According to r2SCAN+rVV10, SrZnPF [P4/nmm] has a crystallographic density D_x of 4.71 g cm⁻³, an energy above the convex hull of competing phases of -14 meV/atom and an atomization energy per atom of 4.15 eV/atom.
At the DFT (r2SCAN) level, La3BaSbTe3 [P4/mmm, tetragonal] shows a crystallographic density D_x of 6.01 g cm⁻³, an energy above the convex hull of competing phases of 47 meV/atom, an atomization energy per atom of 4.71 eV/atom and a DOS at E_F of 0.41 per eV per atom.
At the DFT (r2SCAN) level, LiCu4Ga15As10S10 [P-4] shows a crystallographic density D_x of 4.75 g cm⁻³, an energy above the convex hull of competing phases of 34 meV/atom and an atomization energy per atom of 3.53 eV/atom.
At the DFT (r2SCAN) level, Pd7Se6 [Pm-3m] shows a crystallographic density D_x of 8.21 g cm⁻³, an energy above the convex hull of competing phases of 6 meV/atom, an atomization energy per atom of 3.74 eV/atom and a DOS at E_F of 0.42 per eV per atom.
At the DFT (r2SCAN) level, Ta2Th2O9 [C222_1, orthorhombic] shows a crystallographic density D_x of 9.60 g cm⁻³, an energy above the convex hull of competing phases of 26 meV/atom and an atomization energy per atom of 7.69 eV/atom.
According to r2SCAN+rVV10, Sn3Zn8PbO16 [P2, monoclinic] has a crystallographic density D_x of 6.84 g cm⁻³, an energy above the convex hull of competing phases of 6 meV/atom and an atomization energy per atom of 4.27 eV/atom.
According to DFT (r2SCAN), Na4RuIr3Ge4 [P-4m2] has a crystallographic density D_x of 7.48 g cm⁻³, an energy above the convex hull of competing phases of 2 meV/atom, an atomization energy per atom of 4.32 eV/atom and a DOS at E_F of 0.34 per eV per atom.
According to DFT (r2SCAN), TiO2 [Pbcn, orthorhombic] has a crystallographic density D_x of 4.28 g cm⁻³, an energy above the convex hull of competing phases of 16 meV/atom and an atomization energy per atom of 6.77 eV/atom. In the lab, TiO2 (phase not stated) shows a cohesive energy of 6.47 eV per atom. In the lab, TiO2 (rutile, P42/mnm) shows a density of 4.24 g/cm³ (specific gravity of mineral).
At the r2SCAN+rVV10 level, Be2GeSiP4 [I-4, tetragonal] shows a crystallographic density D_x of 2.97 g cm⁻³, an energy above the convex hull of competing phases of 0 meV/atom and an atomization energy per atom of 4.25 eV/atom.
According to r2SCAN+D4, VO2F·H2O [Pc, monoclinic] has a crystallographic density D_x of 2.97 g cm⁻³.
According to DFT (r2SCAN), Pb3TlPd2 [Fmm2, orthorhombic] has a crystallographic density D_x of 12.34 g cm⁻³, an energy above the convex hull of competing phases of 7 meV/atom, an atomization energy per atom of 3.32 eV/atom and a DOS at E_F of 0.41 per eV per atom.
At the r2SCAN+D4 level, GeSb2Te [R3m, rhombohedral] shows a crystallographic density D_x of 6.09 g cm⁻³.
According to DFT (r2SCAN), ordered MoGe0.75Si1.25 [P4/nmm, tetragonal] has a crystallographic density D_x of 7.34 g cm⁻³, an energy above the convex hull of competing phases of 34 meV/atom, an atomization energy per atom of 5.11 eV/atom and a DOS at E_F of 0.07 per eV per atom.
According to r2SCAN+rVV10, In3SbSe3 [P3m1, trigonal] has a crystallographic density D_x of 5.49 g cm⁻³, an energy above the convex hull of competing phases of 12 meV/atom and an atomization energy per atom of 3.24 eV/atom.
At the r2SCAN+rVV10 level, Rb2Ba4Sr2Ti7O20Cl2 [Fmm2] shows a crystallographic density D_x of 5.22 g cm⁻³, an energy above the convex hull of competing phases of 65 meV/atom and an atomization energy per atom of 6.23 eV/atom.
According to r2SCAN+rVV10, FeBa2S4 [P-1, triclinic] has a crystallographic density D_x of 4.09 g cm⁻³, an energy above the convex hull of competing phases of -19 meV/atom and an atomization energy per atom of 4.77 eV/atom.
According to r2SCAN+rVV10, Ba6RuSb2 [Fm-3m] has a crystallographic density D_x of 5.60 g cm⁻³, an atomization energy per atom of 3.45 eV/atom and a DOS at E_F of 0.432 per eV per atom.
At the DFT (r2SCAN) level, MnCoNiGa [I-4m2] shows a crystallographic density D_x of 8.30 g cm⁻³, an energy above the convex hull of competing phases of 156 meV/atom, an atomization energy per atom of 4.08 eV/atom and a DOS at E_F of 0.41 per eV per atom.
According to r2SCAN+D4, LiSbS2 [C2/m, monoclinic] has a crystallographic density D_x of 3.63 g cm⁻³ and an energy above the convex hull of competing phases of 9 meV/atom.
According to HSEsol, CrAl16Pb7Se16S16 [P2, monoclinic] has a crystallographic density D_x of 4.59 g cm⁻³.
According to DFT (r2SCAN), Pb6YLa [Fm-3m, cubic] has a crystallographic density D_x of 10.33 g cm⁻³, an energy above the convex hull of competing phases of 10 meV/atom, an atomization energy per atom of 3.58 eV/atom and a DOS at E_F of 0.64 per eV per atom.
According to DFT (r2SCAN), SrNd2O4 [Pnma] has a crystallographic density D_x of 6.56 g cm⁻³ and an energy above the convex hull of competing phases of 26 meV/atom.
According to DFT (r2SCAN), Ga2AgLiO4 [P-3m1, trigonal] has a crystallographic density D_x of 6.38 g cm⁻³, an energy above the convex hull of competing phases of 21 meV/atom and an atomization energy per atom of 4.48 eV/atom.
According to r2SCAN+rVV10, GaAlB2O6 [R-3, rhombohedral] has a crystallographic density D_x of 4.35 g cm⁻³, an energy above the convex hull of competing phases of -2 meV/atom and an atomization energy per atom of 6.36 eV/atom.